Computed values

Al9MgSc2 [P4/mmm]
functional: r2SCAN
mean Bader charge (Sc): 1.27 e
mean Bader charge (Mg): 1.58 e
mean Bader charge (Al): -0.46 e

Ru3Ti2Y [P4/mmm]
functional: r2SCAN
wavelength (dip in reflectance): 510 nm
reflectance (dip in reflectance): 54 %

AuTa2Zn [Cmm2]
functional: r2SCAN
field gradient Vzz (Zn): -3.10 ×10²¹ V/m²
field gradient's asymmetry (Zn): 0.45
quadrupole coupling size (Zn): 9.14 MHz
highest NQR line (Zn): 2.65 MHz

Al3Ca3Ge2Pt [P-62m]
functional: r2SCAN
absorption of a small sphere in water (400 to 700 nm): 14 μm²/μm³
absorption of a small sphere in water (700 to 1350 nm): 3.4 μm²/μm³